First-principles data

When Bi substituting for S in CsGdS2 (space group P63/mmc) (1 in 16) is calculated with r2SCAN, the computed gap between filled and empty levels is 0.000 eV. We ran HSE06 on Na12P4SbSe15 (space group R3m) and found that its computed widest gap near the Fermi level is 0.978 eV, its computed gap between filled and empty levels is 0.000 eV and its largest spin moment on one atom is 0.293 μB. We ran HISS on CdHg2S3 (cadmium mercury sulfide) (space group Imm2, orthorhombic) and found that its computed band gap is 1.33 eV. When Pt28BiSi41 (platinum bismuth silicide) (space group P-6, hexagonal) is calculated with HSE06, the density of states within about 0.4 eV of the Fermi level is 0.227 states/eV per atom. We ran MACE-MPA-0 (machine-learned potential) on the (100) surface plane of Pb4SnSe2Te3 (space group I4mm, tetragonal) (8.9 Å film) and found that its surface energy is 0.17 J/m2. We ran PBEsol on the (11-20) surface plane of MgYCuP2 (magnesium yttrium copper phosphide) (space group P3m1, trigonal) (4.0 Å film) and found that its ionization energy is 4.12 eV. When titanium-site lead (6-fold site) in Ti3AlC2 (titanium aluminum carbide) (space group P6_3/mmc, hexagonal) (1 in 24) is calculated with HSE06, the density of states within about 0.4 eV of the Fermi level is 0.219 states/eV per atom. We ran N12-SX on Y5Sc3As4P4 (space group C2/m) and found that its computed band gap is 0.00 eV.